- C4H12F4O2Se2Sn2 (space group P-1, #2): DD-r2SCANH calculated E_gap 6.33 eV